Computed values

r2SCAN molecular dynamics gives a recoiling B atom in BN (space group F-43m) (bonded to 4 N, 184-atom cell at 0 K, kicked along [0.27 -0.77 1], 48° from pointing at a bonded neighbour, on a line that passes 0.6 Å from the B atom 2.5 Å ahead) (remark: not checked against measurements) a stored defect energy after relaxation (117 eV PKA) of 15.50 eV and a stored defect energy after relaxation (128 eV PKA) of 15.50 eV.

PBEsol on r2SCAN geometries gives a primary Se recoil in WSe₂ (2H phase, CN = 3 (W), 150-atom supercell, T = 0 K, r2SCAN+rVV10 lattice parameters, v₀ ∥ [0.7 0.3 -1 0.48], 31° from a bond axis, miss distance 0.9 Å to the Se atom 4.6 Å ahead, single MD trajectory, 67.5 eV PKA) (remark: not checked against measurements) a total formation energy of the relaxed residual defects of 6.25 eV.

r2SCAN molecular dynamics gives a primary Mo recoil in MoS₂ (2H polytype, coordinated by 6 S, 150-atom supercell, T = 0 K, r2SCAN+rVV10 lattice parameters, recoil direction about 3° from [1̄010] and 38° from the direction to a bonded neighbor, impact parameter 1.5 Å with the S atom 1.9 Å ahead) (remark: not checked against measurements) a stored defect energy after relaxation (46.9 eV PKA) of 8.80 eV and a stored defect energy after relaxation (51.4 eV PKA) of 11.62 eV.